First-principles data

| crystal | symmetry | case | functional | remark | result |
|---|---|---|---|---|---|
| Ni-In-Sn compound Ni<sub>4</sub>InSn<sub>6</sub> | #121 | (001)-oriented surface, thickness t = 14.1 Å | PET-OMat-S (machine-learned potential) | - | surface energy 0.51 J/m^2 |
| La-Ag-In compound La<sub>2</sub>AgIn<sub>3</sub> | #156 | (11-20)-oriented surface, thickness t = 7.3 Å | PBEsol | - | DOS near E<sub>F</sub> (about ±0.2 eV) 0.968 states/eV per atom |
| HgBiAs | R3m | (11-20) surface, 10.0 Å film | HSE12s+SOC | - | calculated minimum direct band gap 0.657 eV |
| A15 V<sub>3</sub>Pd | - | Fe<sub>Pd</sub> center, 1 out of 8 | PBEsol | - | energy of substitution -0.39 eV |
| strontium trisulfide (SrS<sub>3</sub>) | #41 | (010)-oriented surface, thickness t = 8.1 Å | LDA | - | calculated minimum direct band gap 1.390 eV |
| PdAgF<sub>4</sub> (palladium silver fluoride) | #12 | (100)-oriented surface, thickness t = 3.6 Å | HSE06 | - | DOS near E<sub>F</sub> (about ±0.2 eV) 0.114 states/eV per atom |
| Ca-Nb-Ir compound CaNb<sub>2</sub>Ir<sub>2</sub> | #139 | neutral Ca<sub>Ir</sub> center, simulation box of 25 atoms | HSE06 | - | DOS near E<sub>F</sub> (about ±0.4 eV) 0.544 states/eV per atom |
| LuNiAl2 | Cmcm | - | LDA | - | DOS near E<sub>F</sub> (about ±0.2 eV) 0.426 states/eV per atom |
| In3BN4 | P63mc | - | GFN1-xTB (tight binding) | - | Hill shear modulus 42.33 GPa; isotropic Young's modulus in the Voigt–Reuss–Hill (VRH) scheme 112.0 GPa; second-order elastic constant C<sub>11</sub> 163.7 GPa; second-order elastic constant C<sub>12</sub> 91.38 GPa; second-order elastic constant C<sub>13</sub> 61.45 GPa; second-order elastic constant C<sub>33</sub> 196.4 GPa |
| Hf<sub>2</sub>TiSe<sub>6</sub> (hafnium titanium selenide) | #162 | - | r2SCAN+D3(BJ) | - | calculated minimum direct band gap 0.850 eV |
| SrCa<sub>4</sub>S<sub>5</sub> (strontium calcium sulfide) | #12 | (100)-oriented surface, thickness t = 5.8 Å | mTASK | - | calculated E<sub>g</sub> 3.35 eV |
| Cs<sub>2</sub>Tl<sub>3</sub>Cl<sub>5</sub> (cesium thallium chloride) | #12 | (010)-oriented surface, thickness t = 4.6 Å | HSE06 | - | surface energy 0.08 J/m^2 |
| RuPdAs (ruthenium palladium arsenide) | #216 | - | PET-OMAD-S (machine-learned potential) | - | Hill shear modulus 62.75 GPa; isotropic Young's modulus in the Voigt–Reuss–Hill (VRH) scheme 169.6 GPa; second-order elastic constant C<sub>11</sub> 314.6 GPa; second-order elastic constant C<sub>12</sub> 127.5 GPa; second-order elastic constant C<sub>44</sub> 47.79 GPa; Voigt-Reuss-Hill Poisson ratio ν<sub>VRH</sub> 0.351 |
| VW<sub>4</sub>Si<sub>3</sub> (vanadium tungsten silicide) | #140 | (101)-oriented surface, thickness t = 6.4 Å | PBEsol | - | DOS near E<sub>F</sub> (about ±0.2 eV) 0.779 states/eV per atom |
| Y<sub>3</sub>IrRhPtZn<sub>3</sub> | #143 | Ag<sub>Rh</sub> center, 1 out of 6 | PBEsol | - | energy of substitution 0.91 eV |
| LaCoIr | Imma | - | r²SCAN | doubtful: the cells may be in different spin or electronic states, so their differences needn't come from the stated change | enthalpy of mixing ΔH<sub>mix</sub> from the Fd-3m end members LaIr<sub>2</sub> and LaCo<sub>2</sub> 10.94 meV/atom |
| Ta2Nb2W7Mo | P3m1 | neutral W vacancy (next to 4 Ta and 4 W), 36-atom cell | HSE06 | - | DOS near E<sub>F</sub> (about ±0.4 eV) 0.463 states/eV per atom |
| CaIr4Si2 | P42/mnm | (001) surface, 9.6 Å film | MS-B86bl | - | workfunction 4.50 eV |
| Yb2Pd2In | P4/mbm | neutral Yb-on-In antisite, 40-atom cell | MVS | - | DOS near E<sub>F</sub> (about ±0.4 eV) 0.405 states/eV per atom |
| Pb2CdSeTe2 | P3m1 | - | r²SCAN | - | V/N 30.6 Å³ per atom |
| Y-Sc-Ag compound Y<sub>3</sub>ScAg<sub>2</sub> | #123 | (101)-oriented surface, thickness t = 10.2 Å | r2SCAN+D3(BJ)-ATM | - | DOS near E<sub>F</sub> (about ±0.2 eV) 1.054 states/eV per atom |
| CaPdAlSi<sub>2</sub> (calcium palladium aluminum silicide) | #119 | - | LDA | doubtful: it includes the strain energy of another functional's geometry | heat of formation -0.68 eV/atom |
| Ca-Ni-Ga compound Ca<sub>3</sub>Ni<sub>3</sub>Ga<sub>8</sub> | #2 | Zn<sub>Ga</sub> center (7-fold site), 1 out of 16 | PET-MAD-S 1.6 (machine-learned potential) | - | energy of substitution 0.36 eV |
| TaSn<sub>3</sub>S<sub>4</sub>Se<sub>4</sub> | #6 | 2D sheet, 1-layer slab | r2SCAN+D3(BJ) | - | average nearest-neighbour interatomic distance 2.544 Å; thickness t measured between outermost atomic centres 3.208 Å; length of lattice vector a 6.480 Å; lattice parameter b 7.486 Å |